Task: estimate the r2SCAN+D3(BJ) result for SnNbMo₂S₈ in P6̄m2, #187.
Answer: V/N 19 Å3/atom

Q: What does HSE06 give for Sc₆Bi₂SbTe₃ in C2/m, #12 (-1.5% biaxial strain in the (001) plane)?
A: The V/N is 25 Å3/atom.

Task: estimate the HSEsol result for Co5Ni3Pt2 in Amm2 (+6.75% shear strain between [010] and [001]).
Answer: theoretical band gap 0.0 eV

Q: What does PBEsol give for Fe₈Co₃Pt₂Ni₃ in Amm2, #38 (-0.8% biaxial strain in the (100) plane)?
A: The electronic density of states near the Fermi level (within about 0.4 eV) is 1.046 states/eV per atom, the electron spin polarization in an energy window around E_F is -33.16 %, the maximum site-projected spin moment is 2.658 μB, the total energy per atom referenced to zero strain is 1.583 meV/atom and the ⟨σ_∥⟩ (tension positive) is -3.008 GPa.